When Ba2SiGeO6 (P21) is calculated with PBEsol, the lowest ω_opt(Γ) (< 0 if imaginary) is 35.23 1/cm, the mean clamped-ion dielectric constant is 3.200 and the polarization-averaged long-wavelength refractive index is 1.789.
When Ba₂PtCu (Amm2, orthorhombic) is calculated with MACE-MPA-0 (machine-learned potential), the lowest ω_opt(Γ) (< 0 if imaginary) is 57.60 1/cm.
We ran PBEsol on InGaAl₃P₅ (R3m, rhombohedral) and found that its lowest ω_opt(Γ) (< 0 if imaginary) is 50.20 1/cm.
We ran r²SCAN on Sr₂MnO₂Cl₂ (I4/mmm, tetragonal) (-1.6% [001] uniaxial strain) and found that its lowest ω_opt(Γ) (< 0 if imaginary) is 88.86 1/cm.